DFT results

ωB97X-D3(BJ) run on the product complex of the gas-phase reaction RuCp2 + SiCl(OSiH3)3 → RuCpCl + Si(OSiH3)3(cyclo[CHCHCHCHCH]), singlet; second reactant: a molecular model of a chloride; surface modeled: silica finished: MBO(Ru–H) for the longer additional inter-reactant bond = 0.39, Hirshfeld group charge Q of the atoms originating from the first reactant = 0.25 e
r2SCAN-D4//ωB97X-D3(BJ) run on gas-phase dissociative electron attachment e⁻ + SnHEt → SnEt + H⁻ (remark: not checked against measurements) finished: thermodynamic threshold (T = 0 K) = 1.87 eV
HSE06 run on low quartz (SiO2), substitutional niobium impurity at the silicon site, charge -1, spin 1, about C2 symmetry, nucleus: O with 2 Si at 1.60 to 1.63 Å, 3.52 Å from the atom with the most spin, mean of 2 alike finished: principal component of A(¹⁷O) with the smallest absolute value = -2.53 MHz, principal component of A(¹⁷O) with the second-largest magnitude = -2.69 MHz, largest-magnitude principal value of the ¹⁷O hyperfine tensor = -3.63 MHz, core spin-polarisation contribution to A_iso(¹⁷O) = 0.10 MHz
r²SCAN run on am-InGaZnO4, O atom (bonded to 1 Ga and 3 Zn; 3.43 Å from the defect) at interstitial H (charge -1; as H on metal; nearest metals Zn at 1.7 Å, Zn at 1.8 Å, In at 2.2 Å, Zn at 2.5 Å and In at 3.2 Å) (remark: not checked against measurements; a learned potential made the glass; usually not the lowest form at this charge; without the cell's charged background, about 0.2 eV higher per unit of positive charge; with the core hole its sign may differ) finished: O 1s binding energy shift in the initial-state approximation, relative to the O mean in the pristine film = 0.11 eV, defect-induced initial-state shift in the O 1s binding energy of the same atom = -0.09 eV
r2SCAN+rVV10 run on m-phase ZrO2 with P21/c symmetry, polar-phase (001) in-plane lattice, ε∥ = +3%, this phase in its lowest-energy epitaxial orientation (remark: not checked against measurements) finished: min(apc, bpc, cpc) = 5.113 Å, intermediate pseudocubic lattice constant = 5.213 Å, longest pseudocubic lattice constant = 5.429 Å
rev-vdW-DF2 run on Mo(CH3)Cp2Cl adsorbed on Mo(110) (remark: some starts fell apart, so it may be short-lived) finished: net charge of the adsorbed species by Bader analysis = -2.81 e, Δφ on adsorption at 1.75 nm² per adsorbate = -0.90 eV, upper end of the adsorbate's harmonic vibrational spectrum = 3082 cm-1
RPBE//rev-vdW-DF2 run on elementary step TiNF3* + H* → TiNF2* + HF* on N/Ti-terminated TiN(100) (remark: freeing the products takes more than this barrier; a reactant or product has no intact minimum) finished: activation energy relative to the separately adsorbed reactants = 1.40 eV
DD-RSH-CAM run on α-Al2O3, substitutional iron impurity at the aluminum site (remark: this method missed its lab check on levels) finished: spectral width of the emission at T = 300 K (h⁺ capture, initial q = -1) = 0.81 eV
ωB97M-V//r2SCAN+rVV10 run on Si(100)-(2×1), with one H on each dimer atom, etch step (*Ge)(*Si)(*SiH)SiH + H2O2(g) → (*Si)(*SiH)SiH(OH) + *Ge(OH) (H2O2 breaking the Si-Ge back bond; Ge in place of one of the site's Si neighbours), 1.18 nm² cell (remark: not checked against measurements) finished: pre-reaction adsorption energy, negative for a bound state = -0.30 eV, energy change from the separated reactants to the product = -3.72 eV
RPBE ΔSCF on r2SCAN+rVV10 geometries run on adsorbate-free Ir(111), W atom (in Cl3OW; bonded to O and 3 Cl, and to 2 Ir of the surface) of reacted WOCl4 (split into Cl3OW (on Ir) and Cl (on Ir)), θ = 0.98 nm⁻² (remark: not checked against measurements; other products may be lower; less sure for a transition metal in a compound) finished: shift in tungsten 4f7/2 binding energy, after addition of the substrate's work function before adsorption, from that of tungsten bonded to O and 4 Cl in WOCl4 vapour = -4.20 eV
LAK run on Nb3Si in I-4, r2SCAN structure finished: average Fermi velocity = 1.75 ×10⁵ m/s
optB88-vdW//rev-vdW-DF2 run on dissociation of adsorbed SiBrCl into adsorbed SiBr and adsorbed Cl on the Si-terminated (021) surface of C49-TiSi2 (indexed with a < c < b) (remark: the same calculation in rev-vdW-DF2 missed its lab check) finished: reaction barrier measured from the adsorbed reactant = 0.45 eV
PBE0-D3(BJ) run on gaseous V(NMe2)4 finished: μ = 0.01 D, HOMO level = -5.72 eV, computed H-L gap = 5.02 eV, ZPE = 858.9 kJ mol⁻¹, standard-state entropy at 298 K = 589 J/(mol K), harmonic frequency of the mode with the highest IR intensity = 2970 cm-1
HSE06 on r2SCAN+rVV10 geometries run on antipolar o-HfO2 (Pbca) with 6.25% Ba cation substitution compensated by 3.12% vacancies on the O sublattice, stress-free, Hf30Ba2O62 SQS supercell, one configuration (remark: not checked against measurements) finished: highest occupied state relative to that of the ferroelectric Pca2_1 phase (anion alignment) = -0.10 eV, E_CBM − E_CBM(polar Pca21 phase), aligned at the anions = 0.21 eV
r2SCAN ΔSCF on r2SCAN+rVV10 geometries run on hydroxylated anatase TiO2(001), with 4.7 terminal OH per nm², N atom (in C6H19N2Si, which has no bond to the surface; bonded to 2 C and Si) of reacted SiMe2(NMe2)2 (turned into C6H19N2Si (with H from the slab, with no bond to the surface)), coverage 0.78 per nm² (remark: not checked against measurements; the real surface's full reconstruction is left out; other products may be lower) finished: N 1s binding energy shift relative to N bonded to 2 C and one Si in gas-phase SiMe2(NMe2)2 = 1.00 eV, N 1s XPS binding energy shift due to initial-state effects, relative to N attached to 2 C and Si in bis(dimethylamino)dimethylsilane (BDMADMS) vapor = 1.91 eV, core-hole screening component of the N 1s XPS chemical shift (relative to N with 2 C and one Si as bonded neighbors in SiMe2(NMe2)2 vapor) = -0.91 eV
HSE06+rVV10 on r2SCAN+rVV10 geometries run on one Pd atom on a suspended 1H-MoS2 monolayer having a single upper-face S vacancy, with 4% biaxial tensile strain, landing site when arriving from above, periodic 80-atom sheet finished: ε_HOMO relative to E_vac on the atom's side = -6.06 eV, LUMO energy relative to the vacuum level on the atom's side = -4.85 eV
rev-vdW-DF2 run on Cl-elimination step SiCl3N(C(CH3)(NCH3))(CH3)(ad) → SiCl2N(C(CH3)(NCH3))(CH3)(ad) + Cl(ad) on the Ni termination of δ-Ni2Si(100) (axis convention b < a < c) (remark: DFT didn't follow the whole path) finished: Si-Cl bond length in the transition state (breaking bond) = 2.12 Å, magnitude of the TS imaginary frequency with the slab atoms held fixed = 57 cm-1, Q_ads^TS (Bader, net) = -0.09 e, zero-point vibrational energy correction to the forward reaction barrier = -0.01 eV
harmonic transition-state theory on rev-vdW-DF2 run on scission of SiCl3F* into SiCl2F* and Cl* on the (011) face of PtSi terminated by Si (axes b < a < c) (remark: this method missed its lab check on barriers) finished: log10 of the forward rate constant in s⁻¹ at 200 °C = 7.8, log10 of the forward rate constant in s⁻¹ at 300 °C = 8.6, log10 of the forward rate constant in s⁻¹ at 400 °C = 9.1, common logarithm of the rate constant of the back reaction in s⁻¹ per site, at 300 °C and unit coverages = -3.4, log₁₀ of the surface reaction probability per collision from the gas phase at 300 °C = -4.6
r2SCAN + dilute-defect thermodynamics run on LaSi2 in I4_1/amd, La substituting for Si and paired with an Si self-interstitial, lowest-energy configuration found (remark: not checked against measurements) finished: Arrhenius formation energy at 300 °C at exact stoichiometry = 7.15 eV, Arrhenius formation energy at 300 °C in La-rich material (0.2 at.% excess La) = 5.64 eV, Arrhenius formation energy at 300 °C in Si-rich material (0.2 at.% excess Si) = 7.91 eV
ωB97M-V//r2SCAN+rVV10 run on a-Si3N4 surface bearing 4.3 NH2 groups and 4.3 NH groups per nm², reaction N-H* + PH2(tBu) → N-PH2* + isobutane (PH2(tBu) = (tert-butyl)phosphine), cell footprint 1.16 nm² (remark: r2SCAN+rVV10 missed its lab check on barriers; its edge-sharing tetrahedra may be unusually reactive; one patch of a glass that a learned potential made; the slab has a lower form) finished: activation barrier relative to the adsorbed state = 2.92 eV, transition-state energy referenced to the reactants at infinite separation = 2.34 eV
rev-vdW-DF2//r2SCAN+rVV10 run on clean copper (111) surface, reaction C2H3O2* + NH3 → AcOH + NH2* at a full inhibitor layer of acetic acid (bound by AcOH → C2H3O2* + ½ H2; 6.7 per nm²), cell footprint 1.48 nm² (remark: r2SCAN+rVV10 missed its lab check on layers' densities and losses) finished: overall energy change from isolated reactants to isolated products (with annealing of the surface) = 0.56 eV
PBEsol run on Ru in P6_3/mmc, [1-210] step (for a miscut toward (10-10)) on the (10-11) surface, vicinal surface: (30-32), unreconstructed, step height: one layer, terrace width: 13.4 Å, terrace termination: short d12, edge termination: lowest PBEsol energy, min. CN: 8 (Ru) (remark: the same calculation in r2SCAN+rVV10 missed its lab check; depends on the convention for the terraces' area, here their perpendicular projection) finished: step energy per repeat unit along the edge = 300 meV, ledge energy per unit length = 111.5 meV/Å
PBE0-D4//rev-vdW-DF2 run on solid Zr(C5H5)2(Me)Cl, crystalline molecular solid, P21/c, 4 formula units per primitive unit cell, crystallographic disorder removed in the model (remark: the same calculation in rev-vdW-DF2 missed its lab check on differences between like compounds) finished: magnitude of the static lattice energy (vibrations neglected) = 89.0 kJ mol⁻¹, enthalpy of sublimation at 298 K, estimated as the static sublimation energy minus 2RT = 84.1 kJ mol⁻¹, D4 London dispersion contribution to the sublimation energy (no vibrations) = 85.7 kJ mol⁻¹
DD-PBE0 run on V_O filled by one H in amorphous In-Zn-O, In:Zn = 1:5 (remark: a learned potential made the glass; not checked against measurements; in r2SCAN it would probably ionise first at some sites) finished: standard deviation over sites of the lowest single-hop barrier, charge +1, from H on metal to a hydroxyl = 0.24 eV
HSE06 on r2SCAN+rVV10 geometries run on Sr-doped Pbcn HfO2 (3.12 cat.% Sr) with compensating O vacancies on 1.56% of O sites, in-plane lattice fixed to the polar phase's (001) plane at -1% biaxial strain, most stable orientation of this phase, one Hf31SrO63 special quasirandom structure (remark: not checked against measurements) finished: highest occupied energy level vs. that of the ferroelectric Pca2_1 film, aligned on the anions = -0.24 eV, conduction band minimum relative to that of the polar Pca21 film (aligned at the anions) = -0.20 eV
r2SCAN-D4//ωB97X-D3(BJ) run on the gas-phase dissociation CuCl(PMe3) → CuCl + PMe3 (remark: not checked against measurements) finished: bond dissociation energy D_0 = 2.62 eV
rev-vdW-DF2 + harmonic transition-state theory run on near-surface diffusion of atomic C into the Rh(110) slab, 1.6 × 10¹⁴ C atoms/cm², migration from the most favorable site no deeper than 2.15 Å to the most favorable one 2.15–4.3 Å deep finished: log10 k (k in s⁻¹) at 200 °C = -8.2, log10 k (k in s⁻¹) at 300 °C = -4.5, log10 k (k in s⁻¹) at 400 °C = -1.9
HSE06 on r2SCAN+rVV10 geometries run on α-PbO2-type TiO2 with 1 Y and 1 Ta both substituting for Ti per 8 formula units, most stable configuration found, fully relaxed cell, C2 symmetry (remark: not checked against measurements; the α-PbO2-type cell is partly reconstructed; the α-PbO2-type cell's phonons weren't tested) finished: computed electronic band gap = 4.39 eV
scalar-relativistic CCSD(T) run on isolated Co⁰–Rh⁰ atom pair, lowest state found, E(AB) − E(A) − E(B) (remark: not checked against measurements) finished: interaction energy ΔE_int at 0.3 Å = 7805.6 eV, interaction energy ΔE_int at 0.35 Å = 5242.9 eV, interaction energy ΔE_int at 0.4 Å = 3637.2 eV, interaction energy ΔE_int at 0.45 Å = 2598.5 eV, interaction energy ΔE_int at 0.5 Å = 1909.3 eV, interaction energy ΔE_int at 0.6 Å = 1016.7 eV
r²SCAN run on monoclinic HfO2 in P21/c, F on O's site next to interstitial H, on the O site with 4 Hf neighbours at a mean 2.20 Å, net spin 1 μB at charge -1 and 0 μB at charge -2, in a metastable form at charge -1 (remark: it has rearranged away from the named sites; one charge is never the lowest (negative U); such values missed their lab check) finished: Franck–Condon shift dFC in charge state -1, from the geometry of charge state -2 = 0.85 eV, S (q = -1, from the q = -2 geometry) = 27, effective harmonic phonon energy of the q = -1 potential energy curve in the -1/-2 configuration coordinate diagram = 24 meV, effective harmonic phonon energy of the q = -2 potential energy curve in the -1/-2 configuration coordinate diagram = 25 meV
ωB97M-V/SMD//B3LYP-D4 run on breaking of the Si-Ge bond in a cluster model of SiGe, Si(OH)3-GeH3, on reaction with HF in the aqueous phase, extra explicit waters: 3, etchant: 1 M, mechanism: associative (remark: this method missed its lab check) finished: relative electronic energy of the pre-reactive complex (separated reactants set to zero) = -34.1 kJ mol⁻¹, TS1 electronic energy relative to infinitely separated reactants (Si-F bond forming, 2 H transfers) = -5.8 kJ mol⁻¹, electronic energy of intermediate 1 (adduct) referenced to the infinitely separated reactants = -31.5 kJ mol⁻¹, relative electronic energy of TS2 (Si-Ge scission, separated reactants as zero) = -0.4 kJ mol⁻¹, INT2 electronic energy relative to infinitely separated reactants (bond broken, new substituent on the central atom) = -20.1 kJ mol⁻¹, TS3 electronic energy (H transfer, vs. free reactants) = -19.0 kJ mol⁻¹
LC-ωPBE-D3(BJ)/SMD//B3LYP-D4 run on the aqueous cleavage of the Si-N bond of Si(OH)2-NH in the ring Si(OH)2NH(SiH2NH) (a cluster model of silicon nitride) by H3PO4, 3 further explicit waters, etchant at 1 mol/L, associative path (remark: this method missed its lab check) finished: ΔG(separated reactants → reactant complex) at 25 °C = 1.9 kJ mol⁻¹, Gibbs energy of the addition intermediate at 25 °C measured from the isolated reactants = -53.9 kJ mol⁻¹, G(TS2) − G(separated reactants) for the Si–N bond-breaking step at 25 °C = -49.1 kJ mol⁻¹, G(product complex) − G(separated reactants) at 25 °C = -119.8 kJ mol⁻¹